* triclinic MgMnVP2O8F2 (P-1), neutral O vacancy (site 3 of 4), 30-atom host supercell, chemical potentials taken from the elemental phases: r²SCAN E_f 4.68 eV
* tetragonal Nb3VRu4 (P4/mmm), neutral Nb vacancy (14-fold site), 32-atom host supercell, chemical potentials taken from the elemental phases: r²SCAN E_f 1.93 eV
* tetragonal Cu5AlP (P4/mmm), neutral Al vacancy, 28-atom host supercell, chemical potentials taken from the elemental phases: r²SCAN E_f 2.01 eV
* orthorhombic ordered In0.125Al0.875As (Pmm2), neutral As-on-Al antisite (site 3 of 5), 32-atom host supercell, chemical potentials taken from the elemental phases: PBEsol E_f 2.16 eV
* cubic ScZrNi2 (Fm-3m), neutral Sc-on-Ni antisite, 32-atom host supercell, chemical potentials taken from the elemental phases: mBEEF (remark: doubtful: it includes the strain energy of another functional's geometry) E_f 2.56 eV
* Te2Se (R3m), neutral Te vacancy (6-fold site), 48-atom cell, Te-rich: rVV10 E_f 0.72 eV
* monoclinic SnPtS3Te (Cm), neutral S vacancy (site 3 of 6), 24-atom host supercell, chemical potentials taken from the elemental phases: optB88-vdW (remark: doubtful: it includes the strain energy of another functional's geometry) E_f 1.49 eV
* cubic Cr3Co (Pm-3n), neutral Co-on-Cr antisite, chromium-rich, 32 atoms/cell: r²SCAN (remark: doubtful) E_f -1.05 eV